Calculated properties

Compound  Symmetry  Theory  Atomisation energy per atom [eV atom⁻¹]
KAlSbH  R3m  AFQMC  2.841